Calculated properties

Substitutional In on the Ta site (In(Ta)) in orthorhombic SBT (space group Cmc2_1) (with the pure elements as reservoirs) was studied in HSE06 (remark: a hybrid suits this metal reservoir poorly; not checked against measurements), where its defect formation enthalpy with the Fermi energy at midgap equals 6.96 eV, its most stable charge state with the Fermi level at midgap equals -2 e, its E_form at the VBM (q = 0) equals 9.04 eV and its E_form at the VBM (q = -2) equals 10.71 eV.
Substitutional F on the Se site (F(Se)) in antimonselite (antimony(III) selenide) (on the 4c site with 3 Sb neighbours at a mean 2.87 Å, with the pure elements as reservoirs) was studied in HSE06 (remark: not checked against measurements), where its defect formation enthalpy with the Fermi energy at midgap equals -2.35 eV, its most stable charge state with the Fermi level at midgap equals 1 e, its E_form at the VBM (q = +1) equals -3.07 eV and its E_form at the VBM (q = -1) equals -0.69 eV.
Within rev-vdW-DF2 with HSE06 band edges, a Pd interstitial defect (Pd(i)) in ordered Sc0.125Al0.875N (space group Cm) (an ordered alloy, with the pure elements as reservoirs) (remark: a lower state may be missing; not converged with the cell's size; not checked against measurements) is found to have a defect formation enthalpy with the Fermi energy at midgap of 5.09 eV and a most stable charge state with the Fermi level at midgap of 0.00 e.
Within HSE06, substitutional I on the Sb site (I(Sb)) in ordered AlSb0.5As0.5 (space group P-4m2) (an ordered alloy, with the pure elements as reservoirs) (remark: not checked against measurements) is found to have a defect formation enthalpy with the Fermi energy at midgap of 1.15 eV, a most stable charge state with the Fermi level at midgap of 2 e, an E_form at the VBM (q = +2) of -0.19 eV and an E_form at the VBM (q = 0) of 2.09 eV.